First-principles data

With DFT (r2SCAN), we obtain for Ga₁₂RuY₄ in Im3̄m, cubic a magnetic moment of 0.00 μB/atom. With DFT (r2SCAN), we obtain for MnP-type IrSi in Pnma, orthorhombic a magnetic moment of 0.00 μB/atom. Calculations on Zn₂MgP₂ in P4̄m2, tetragonal with DFT (r2SCAN) yield a magnetic moment of 0.00 μB/atom. Calculations on MoWCd₂O₈ in I4̄, tetragonal with DFT (r2SCAN) yield a magnetic moment of 0.00 μB/atom. Calculations on Ga₄CdSb₄Se in Pmn2₁, orthorhombic with r2SCAN+rVV10 yield a magnetic moment of 0.00 μB/atom. Calculations on eitelite Na₂MgC₂O₆ with DFT (r2SCAN) yield a magnetic moment of 0.00 μB/atom. With r2SCAN+U, we obtain for α-V₂O₅ a magnetic moment of 0.00 μB/atom. Calculations on Pt₃Ge in I4/mcm, tetragonal with DFT (r2SCAN) yield a magnetic moment of 0.00 μB/atom.